{"compound": "Cs2PoCl2Br4 (1 0 1) surface", "space_group": "I4/mmm", "system": "film 12.5 angstroms in thickness", "method": "r2SCAN+SOC", "CBM depth below vacuum [eV]": 4.24}
{"compound": "BiF3", "space_group": "Pnma", "system": "(100) surface, 9.8 Å film", "method": "DFT-HSE06", "CBM depth below vacuum [eV]": 2.55}
{"compound": "SrH2PbO2Br2 (0 1 0) surface", "space_group": "Cm", "system": "film 10.1 angstroms in thickness", "method": "DFT-HSE06", "CBM depth below vacuum [eV]": 1.92}
{"compound": "As2O3 (diarsenic trioxide)", "system": "2D sheet", "method": "WC", "CBM depth below vacuum [eV]": 2.11}
{"compound": "ordered Hf0.5Zr0.5S2", "space_group": "C2/m", "system": "2D sheet, 2L", "method": "HISS", "CBM depth below vacuum [eV]": 5.08}
{"compound": "alpha-lithium azide (0 1 0) surface", "system": "film 11.5 angstroms in thickness", "method": "TASK", "CBM depth below vacuum [eV]": 1.01}
{"compound": "Cs2Rb2OAt2 (1 0 0) surface", "space_group": "I4/mmm", "system": "film 14.2 angstroms in thickness", "method": "optB86b-vdW", "CBM depth below vacuum [eV]": 2.35}
{"compound": "Cs2KI3 (11-20) surface", "space_group": "P-3m1", "system": "film 10.5 angstroms in thickness", "method": "HSE12s", "CBM depth below vacuum [eV]": 1.52}
{"compound": "GaAlN2", "space_group": "Pna21", "system": "(010) surface, 9.4 Å film", "method": "TASK", "CBM depth below vacuum [eV]": 1.99}
{"compound": "ordered InCl0.6I0.4 (1 0 0) surface", "space_group": "C2/m", "system": "film 12.7 angstroms in thickness", "method": "HSE03", "CBM depth below vacuum [eV]": 3.08}
{"compound": "MgCu2SiS2Se2", "space_group": "Fmm2", "system": "(110) surface, 13.8 Å film", "method": "BEEF-vdW", "CBM depth below vacuum [eV]": 4.58}
{"compound": "ordered Hg0.8Zn0.2Se0.4Te0.6 (11-20) surface", "space_group": "R3m", "system": "film 4.4 angstroms in thickness", "method": "DFT (LDA)", "CBM depth below vacuum [eV]": 3.91}